Computed values

a-InGaZnO (In:Ga:Zn = 5:1:6), Ga atom (bonded to 5 O; to 4 O without the defect; 3.81 Å from the defect) at an O vacancy holding two H (charge 0; as two H on metals; the missing O was bonded to 2 In and 1 Ga; nearest metals Ga at 1.8 Å, In at 2.1 Å, Zn at 3.0 Å, In at 3.2 Å and Zn at 3.4 Å) | r2SCAN (remark: such values missed their lab check; a learned potential made the glass; includes a lasting rearrangement of the glass; the sign means little, as η is near 1) | quadrupole interaction constant C_Q of the ⁷¹Ga nucleus: -6.7 MHz | electric field gradient asymmetry parameter: 0.97
Σ5 (430)/(100)[001] asymmetric tilt grain boundary in fluorite CoSi2 | RPBE (remark: not checked against measurements; may include another fault beside the boundary; a lower structure may exist) | grain boundary energy: 0.848 J m-2
4H-SiC (000-1) surface with the remaining sites H-covered, reaction SiHCl(g) → SiHCl* (addition to dangling bonds; the Si atom bridges the two sites) at two neighbouring top atoms (bare C and bare C), in-plane supercell area 0.98 nm² | r2SCAN+rVV10 (remark: not checked against measurements) | ΔE_rxn from the separated reactants to the product: -4.81 eV
gaseous Ni(dmamp), name: (1-dimethylamino-2-methyl-2-propoxo)nickel | B2GP-PLYP-D3(BJ)//ωB97X-D3(BJ) (remark: not checked against measurements; spin-contaminated; an electronic state is unsure; a ground state's spin is unsure) | adiabatic electron affinity (AEA): 0.50 eV
gas-phase EI fragmentation MoO2F2 + e⁻ → [MoO2F]⁺ + F + 2e⁻ | PBE0-D3(BJ)//ωB97X-D3(BJ) (remark: not checked against measurements) | thermochemical threshold at 0 K: 15.14 eV
Al6Re in Cmcm, atomic site-swapping disorder, S_LRO = 0.75, versus 1 for the ordered crystal and 0 for random site occupancy | r2SCAN on PBEsol geometries (remark: the perfect host distorts too) | g(E_F), electronic density of states per atom at the Fermi level: 0.31 states/(eV atom) | E − E_perfect per atom: 0.095 eV atom⁻¹
attack of HF2⁻, accompanied by NH4⁺, that cleaves the Si–O bond of Si(OH)3-OSi(OH)3 (a molecular model of SiO2) in water, associative route in 1 M pre-associated etchant with 3 extra explicit solvent waters | r2SCAN-D4/SMD//B3LYP-D4 (remark: this method missed its lab check) | ΔG‡(25 °C, largest rise from reactants or any earlier minimum): 45.0 kJ mol⁻¹ | log10 of the Eyring rate constant per bond (s⁻¹) at 25 °C and 1 M preassociated etchant: 4.9
cleavage of the Si-N bond in Si(NH2)3-NHSiH3 (Si3N4 cluster model) by aqueous F⁻ in the presence of NH4⁺, associative route in 1 M pre-associated etchant with 3 extra explicit solvent waters | LC-ωPBE-D3(BJ)/SMD//B3LYP-D4 (remark: this method missed its lab check; the change with temperature is unreliable; probably overstates the barrier, as another protonated group would leave first; ωB97M-V's Si-N barriers are far below those from measured etch rates) | log10 of the Eyring rate constant per bond (s⁻¹) at 80 °C and 1 M preassociated etchant: 2.4
the aqueous cleavage of the Si-O bond of Si(OSiH3)2(NH2)-OSiH3 (a cluster model of silicon oxynitride) by H3PO4, 3 further explicit waters, etchant at 1 mol/L, associative path | ωB97M-V/C-PCM//B3LYP-D4 (remark: this method missed its lab check; the change with temperature is unreliable; probably overstates the barrier, as another protonated group would leave first) | log10 of the Eyring rate constant per bond (s⁻¹) at 80 °C and 1 M etchant: 2.9 | log10 of the Eyring rate constant per bond (s⁻¹) at 160 °C and 1 M etchant: 2.7
glassy In2O3, In atom (bonded to 6 O; 3.95 Å from the defect) at an O vacancy holding one H (charge +1; as H on metal; the missing O was bonded to 3 In; nearest metals In at 2.1 Å, In at 2.3 Å, In at 3.1 Å, In at 3.7 Å and In at 3.9 Å) | r2SCAN (remark: not checked against measurements; a learned potential made the glass; includes a lasting rearrangement of the glass; without the cell's charged background, about 0.2 eV higher per unit of positive charge; with the core hole its sign may differ) | initial-state chemical shift of the In 1s binding energy from its mean in the defect-free film: 0.04 eV | initial-state ΔBE(In 1s) vs. the same atom without the defect: -0.04 eV
hydroxylated monoclinic HfO2(-111), with 2.3 terminal OH and 2.3 bridging OH per nm², Cl atom (in Cl3Zr; bonded to Zr, and to Hf of the surface; one of 2 alike) of reacted ZrCl4 (split into Cl3Zr (on Hf and O) and Cl (on Hf)), coverage 0.76 per nm² | r2SCAN ΔSCF on r2SCAN+rVV10 geometries (remark: not checked against measurements; other products may be lower) | Cl 2p3/2 binding energy shift relative to Cl bonded to Zr in gas-phase ZrCl4: -2.23 eV | initial-state contribution to the Cl 2p3/2 core-level shift relative to Cl bonded to Zr in gas-phase ZrCl4: -1.04 eV | Cl 2p3/2 BE shift due to final-state effects, referenced to Cl bound to Zr in ZrCl4 vapor: -1.19 eV
Pt3Ga in P4/mbm, r2SCAN lattice parameters and atomic positions | r2SCAN | ballistic conductance per unit area across the (001) plane: 0.395 ×10¹⁵ S/m² | ballistic conductance per unit area across the (100) plane: 0.521 ×10¹⁵ S/m² | ballistic conductance per unit area across the (110) plane: 0.520 ×10¹⁵ S/m² | ballistic conductance per unit area across the (101) plane: 0.505 ×10¹⁵ S/m² | ballistic conductance per unit area across the (111) plane: 0.505 ×10¹⁵ S/m²
the reaction O2* → 2 O* on Ir(111) precovered with 9.7 O per nm², 1.03 nm² cell | harmonic transition-state theory on rev-vdW-DF2 (remark: this method missed its lab check on clean surfaces' barriers; the barrier may be too high, as the path starts above the reactants' lowest state; the layer rearranges into a higher form than its reference, and a lower one may exist; the search may have missed a lower arrangement of the layer) | log10 of the reverse rate coefficient in s⁻¹ per surface site at 300 °C, for unit coverages of the reacting species: 0.6
bare copper(111), reaction Ru(EtCp)2 → C14H17Ru* + H* (by C-H scission; Ru(EtCp)2 = bis(ethylcyclopentadienyl)ruthenium) at a full inhibitor layer of HCOOH (bound by HCOOH → CHO2* + ½ H2; 6.7 per nm²), less one molecule per cell,, in-plane cell area 1.48 nm² | optB88-vdW//r2SCAN+rVV10 (remark: not checked against measurements) | adsorbed-product state energy with respect to the isolated reactants: 0.65 eV
amorphous In-Ga-Zn oxide (In:Ga:Zn = 4:1:1), O atom (bonded to 2 In, 1 Ga and 1 Zn; 3.84 Å from the defect) at an O vacancy holding two H (charge 0; as two H on metals; the missing O was bonded to 3 In and 1 Ga; nearest metals In at 2.2 Å, In at 2.2 Å, In at 2.2 Å, Ga at 2.3 Å and In at 3.1 Å) | HSE06 on r2SCAN geometries (remark: such values missed their lab check; a learned potential made the glass) | ¹⁷O NMR quadrupolar coupling parameter C_Q: -2.11 MHz
isolated neutral Fe–La diatomic system, putative electronic ground state | scalar-relativistic r2SCAN | ΔE from the lowest to the next-lowest electronic configuration found at R = 0.3 Å: 0.62 eV | ΔE from the lowest to the next-lowest electronic configuration found at R = 0.45 Å: 0.55 eV | ΔE from the lowest to the next-lowest electronic configuration found at R = 0.5 Å: 0.15 eV | ΔE from the lowest to the next-lowest electronic configuration found at R = 0.6 Å: 0.18 eV | ΔE from the lowest to the next-lowest electronic configuration found at R = 0.7 Å: 0.12 eV | ΔE from the lowest to the next-lowest electronic configuration found at R = 0.8 Å: 0.71 eV
periodic bulk crystal of SnF4 in I4/mmm, etch reaction SnF4(s) + 4 CH4(g) → Sn(CH3)4(g) + 4 HF(g) | r2SCAN+rVV10 | overall reaction energy per removed atom: 5.47 eV
Fe single atom + V_S(top) + V_S(bottom), nearest pair, in free-standing 1T-SnS2 monolayer | RPBE on r2SCAN+rVV10 geometries (remark: the same calculation in r2SCAN+rVV10 missed its lab check) | E_TS (through-sheet penetration, free atom = 0): -2.07 eV | ΔE_TS for passing through the sheet (ref. adatom on pristine sheet): 1.08 eV
amorphous Al2O3 film surface with an areal OH density of 7.2/nm², reaction O-H* + MoF6 → O-MoF5* + HF at a full inhibitor layer of acetic acid (bound by AcOH + OH* → C2H3O2* + H2O; 5.4 per nm²), less one molecule per cell,, supercell area 1.11 nm², p_gas = 10 Pa | transition-state theory on optB88-vdW//r2SCAN+rVV10 (remark: not checked against measurements; one patch of a glass that a learned potential made; the reference layer relaxed to a lower form; the slab has a lower form; with estimated vibrations) | log10 of the net turnover frequency in s⁻¹ at 250 °C, neglecting competing reactions: -12.3 | log10 of the net turnover frequency in s⁻¹ at 400 °C, neglecting competing reactions: -9.8 | log10 of the net turnover frequency in s⁻¹ at 550 °C, neglecting competing reactions: -8.2
dissociation of adsorbed HCOOH into adsorbed CHOH and O on Cl-precovered Rh(111) (6.0 Cl atoms per nm²), slab cell with a surface area of 1.01 nm² | harmonic transition-state theory on RPBE//rev-vdW-DF2 (remark: the reactant is unbound in this method, so this means little) | log10 k_f(200 °C) in s⁻¹: -6.4 | log10 k_f(300 °C) in s⁻¹: -3.2 | log10 k_f(400 °C) in s⁻¹: -1.0
CN(ads) on HfN(100), mixed Hf–N termination, slab cell with a surface area of 1.03 nm² | rev-vdW-DF2 (remark: lies above a mixture of thinner and denser layers in rev-vdW-DF2) | Φ(θ = 9.7 nm⁻²): 7.24 eV | average Bader charge per adsorbate at a coverage of 9.7 nm⁻²: -0.65 e
clean (100)-oriented TiN surface, reaction AlHMe2 → C2H6Al* + H* (by C-H scission, with the H going to the surface's N; AlHMe2 = hydridodimethylaluminium), supercell area 1.16 nm², p_gas = 10 Pa | transition-state theory on r2SCAN+rVV10 (remark: this method missed its lab check on sticking probabilities; the product can fall back, so it assumes a further step that takes 1 s; with estimated vibrations) | log10 of the net turnover frequency in s⁻¹ at 150 °C, neglecting competing reactions: -16.4 | log10 of the net turnover frequency in s⁻¹ at 250 °C, neglecting competing reactions: -13.4 | log10 of the net turnover frequency in s⁻¹ at 350 °C, neglecting competing reactions: -11.4 | log10 of the net turnover frequency in s⁻¹ at 450 °C, neglecting competing reactions: -9.9
wurtzite-structure AlN containing 16.7 at.% magnesium and 16.7 at.% titanium relative to total cations, (0001) film, biaxial strain ε = +3%, one quasi-random cation arrangement in an Al32Mg8Ti8N48 cell | r2SCAN+rVV10 (remark: not checked against measurements) | a: 3.281 Å | lattice constant c: 4.835 Å
H interstitial in amorphous In-Ga-Zn-O (In:Ga:Zn = 1:4:1) | DD-PBE0 (remark: a learned potential made the glass; not checked against measurements; some of its traps are shallow in r2SCAN, and may ionise in a larger cell) | σ over samples of E(+1/-1), each charge state at its most stable site: 0.14 eV